First-principles data

Compound; Symmetry; System; measured; Functional; Remark; Result
Al3Pd2RhZr3; P-62m, #189; -; -; PET-MAD-S 1.6 (machine-learned potential); doubtful: it relaxed to a cell whose proportions differ from the given one's by over 8%; "elastic stiffness c44 70.86 GPa; ν (Hill average) 0.370; longitudinal wave speed cL in a polycrystal 5.237 km/s; polycrystalline transverse sound velocity 2.382 km/s; Debye temperature from elastic wave velocities 307.8 K"
Fe3Ir; R-3m; -; -; HSE06; doubtful: it includes the strain energy of another functional's geometry; enthalpy of formation -0.19 eV/atom
zirconium; Fm-3m, #225; neutral vacancy (Vac(Zr)), 27-atom supercell, referenced to the pure elements; Zr (β (bcc), Im-3m): vacancy formation energy = 1.75 eV; LDA; doubtful: it includes the strain energy of another functional's geometry; defect formation enthalpy ΔHf 2.58 eV
Hf5NbRh4 (110); P4/mmm, #123; 9.3 Å slab; -; PBEsol; -; density of states N(E) averaged over approximately EF ± 0.2 eV 0.833 states/eV per atom
D0c AlPt3; -; W replacing Pt (W(Pt)) (site 1 of 2), substituted fraction x = 1/24; -; r²SCAN; -; substitution energy 1.37 eV
Ir9ScTi2; P4/mmm, #123; -; -; PBEsol; -; enthalpy of formation -0.68 eV/atom
B2Ba2CaS6; C2/m, #12; -; -; PET-OMAD-S (machine-learned potential); -; "arithmetic mean of the Voigt and Reuss shear moduli 18.91 GPa; VRH-averaged elastic modulus E 49.13 GPa; ν (Hill average) 0.299; longitudinal wave speed cL in a polycrystal 4.381 km/s; polycrystalline transverse sound velocity 2.345 km/s; Debye temperature from elastic wave velocities 273.4 K"
BiCsNa2; P-3m1, #164; Se replacing Bi (Se(Bi)), substituted fraction x = 1/8; -; PBEsol; -; density of states N(E) averaged over approximately EF ± 0.4 eV 0.183 states/eV per atom
RhSn2 (111); Fm-3m, #225; 10.9 Å slab; -; r²SCAN; -; surface energy 0.80 J/m2
WMoIrAg; Pmm2; (010) surface, 6.7 Å film; -; r²SCAN; -; calculated band gap 0.00 eV
Ca2CrN3 (100); P-1, #2; 9.4 Å slab; -; optB86b-vdW; doubtful: it includes the strain energy of another functional's geometry; surface energy 1.29 J/m2
Cu2FeSiS4; Pmn21; In substituting for Si, 1 in 4; -; r²SCAN; doubtful: the moment doesn't fit the electron count, so bands are partly filled on this k-mesh; "net spin magnetization integrated over the cell 16.88 Bohr magnetons; max. atomic spin moment ms 3.399 Bohr magnetons"
GaGe4La2Zn3; P-4m2, #115; neutral antisite Ga on the Ge sublattice (Ga(Ge)) (site 2 of 3), 30-atom supercell; -; HSE06; -; density of states N(E) averaged over approximately EF ± 0.4 eV 0.262 states/eV per atom
BaCaO8Y4; F-43m, #216; -; -; PBEsol; -; "longitudinal wave speed cL in a polycrystal 5.921 km/s; polycrystalline transverse sound velocity 2.869 km/s; Debye temperature from elastic wave velocities 377.8 K"
Al4As3Sb; I212121; neutral H interstitial, 32-atom cell, from the pure elements; -; PBEsol; doubtful; defect formation enthalpy ΔHf 1.61 eV
Pb4SSe4Sr; Immm, #71; -; -; r²SCAN; -; cell volume per atom 29.2 Å³/atom
GaMnPd2; P4/mmm, #123; neutral Mn vacancy defect (Vac(Mn)), 32-atom supercell, referenced to the pure elements; -; PBEsol; -; defect formation enthalpy ΔHf 0.46 eV
Au9Ca3Sn2 (001); C2/m, #12; 13.4 Å slab; -; PET-MAD-S 1.6 (machine-learned potential); -; surface energy 0.95 J/m2
MgZn2S2Te; Imm2; (100) surface, 10.0 Å film; -; HSE12; doubtful: it includes the strain energy of another functional's geometry; surface energy 0.32 J/m2
TaSe2; P-6m2; -; -; optB88-vdW; -; density of states N(E) averaged over approximately EF ± 0.4 eV 0.687 states/eV per atom
NbO6Sr2Ta; P4/mmm, #123; neutral O vacancy defect (Vac(O)) (next to 1 Nb and 1 Ta), 30-atom supercell; -; r2SCAN+rVV10; -; density of states N(E) averaged over approximately EF ± 0.4 eV 0.246 states/eV per atom
Ag3As2Rb3; R-3m, #166; -; -; r²SCAN; -; average electron effective mass 0.34 m_e
Eu2I2O; Ibam, #72; Cl replacing O (Cl(O)), substituted fraction x = 1/6; -; r²SCAN; doubtful: it includes the strain energy of another functional's geometry; substitution energy 2.68 eV
NbTa8 (110); I4/mmm, #139; 7.0 Å slab; -; HSE06; doubtful: it includes the strain energy of another functional's geometry; surface energy 2.66 J/m2